| Formula | Symmetry | System | Functional | Result |
|---|---|---|---|---|
| orthorhombic silicon disulfide | - | uniaxially strained by +2% along [001], zero transverse strain | HSE06+D3 | mean nearest-neighbor separation 2.134 Å; shortest S–neighbor distance in the first coordination shell 2.134 Å; maximum first-shell bond length around sulfur 2.134 Å |
| Ga$_{3}$In$_{3}$P$_{2}$Sb$_{4}$ | Cm, monoclinic | (001) in-plane biaxial strain of +3%, no out-of-plane cell relaxation | PBEsol | mean nearest-neighbor separation 2.585 Å; shortest P–neighbor distance in the first coordination shell 2.502 Å; maximum first-shell bond length around phosphorus 2.699 Å |
| LaAlTiO$_{5}$ | C2/c, monoclinic | in the unit cell of LaAlSiO$_{5}$ | r2SCAN | mean nearest-neighbor separation 1.853 Å; Ti-site bond length averaged over the 4 nearest neighbours 1.790 Å |
| C$_{7}$H$_{3}$ClN$_{2}$O$_{2}$ | P$\bar{1}$, triclinic | (001) in-plane biaxial strain of +2.25%, no out-of-plane cell relaxation | HSE06+D3 | mean nearest-neighbor separation 1.222 Å; shortest H–neighbor distance in the first coordination shell 1.081 Å; maximum first-shell bond length around hydrogen 1.084 Å |
| Sc$_{3}$Ga$_{2}$Al$_{3}$P$_{8}$ | Cmm2, orthorhombic | (001) in-plane biaxial strain of +1.6%, no out-of-plane cell relaxation | r2SCAN | mean nearest-neighbor separation 2.438 Å; shortest Al–neighbor distance in the first coordination shell 2.401 Å; maximum first-shell bond length around aluminum 2.413 Å |
| HfZnBi | I4/mmm | +1.5% shear strain between [110] and [001] | r2SCAN | mean nearest-neighbor separation 2.912 Å; shortest Hf–neighbor distance in the first coordination shell 2.903 Å; maximum first-shell bond length around hafnium 3.134 Å |
| Hf$_{3}$CdC$_{2}$ | P6$_{3}$/mmc, hexagonal | (11$\bar{2}$0) in-plane biaxial strain of +2.4%, no out-of-plane cell relaxation | r2SCAN | mean nearest-neighbor separation 2.427 Å; shortest Hf–neighbor distance in the first coordination shell 2.235 Å; maximum first-shell bond length around hafnium 2.400 Å |
| Y3RhAgPdGa3 | P-6 | +1.5% uniaxial strain along [11-20], other dimensions held | r2SCAN | mean nearest-neighbor separation 2.771 Å; shortest Pd–neighbor distance in the first coordination shell 2.826 Å; maximum first-shell bond length around palladium 2.917 Å |
| indium monosulfide | - | two-dimensional (2D) nanosheet | r2SCAN | mean nearest-neighbor separation 2.527 Å; thickness excluding van der Waals radii 5.141 Å; a 3.880 Å; S-site bond length averaged over the 3 nearest neighbours 2.527 Å |
| ZrFeOs$_{2}$B$_{2}$ | Cmmm, orthorhombic | spiral magnetic structure, 120° turn angle | PBEsol | mean nearest-neighbor separation 2.243 Å |
| Zr8CoPd3 | P4/mmm | on the lattice of Ti8CoPd3 | PBEsol | mean nearest-neighbor separation 2.645 Å; avg. 1NN shell distance (Zr site) 2.879 Å |
| Ti$_{2}$Se$_{3}$Te | P$\bar{6}$m2, hexagonal | uniaxially strained by +2.4% along [0001], zero transverse strain | r2SCAN+D3(BJ) | mean nearest-neighbor separation 2.627 Å; shortest Te–neighbor distance in the first coordination shell 2.747 Å; maximum first-shell bond length around tellurium 2.747 Å |